First-principles data

According to a collision-limit estimate on ωB97M-V//PBE0-D3(BJ), the gas-phase reaction Fe(C2Me2)(CO)4 → Fe(CO)4 + butyne (C2Me2: 2-butyne, butyne: 2-butyne) (remark: not checked against measurements; unsure, as CCSD(T) disagrees; a ground state's spin is unsure) has a common logarithm of an upper bound on the high-pressure-limit rate constant in s⁻¹ at 200 °C of 9.0, a common logarithm of an upper bound on the high-pressure-limit rate constant in s⁻¹ at 300 °C of 10.9 and a common logarithm of an upper bound on the high-pressure-limit rate constant in s⁻¹ at 400 °C of 12.2. According to a collision-limit estimate on ωB97M(2)//PBE0-D3(BJ), the gas-phase reaction Sb(tBu)3 → Sb(tBu)2 + tBu (remark: not checked against measurements) has a common logarithm of an upper bound on the high-pressure-limit rate constant in s⁻¹ at 200 °C of -1.4, a common logarithm of an upper bound on the high-pressure-limit rate constant in s⁻¹ at 300 °C of 2.5 and a common logarithm of an upper bound on the high-pressure-limit rate constant in s⁻¹ at 400 °C of 5.2.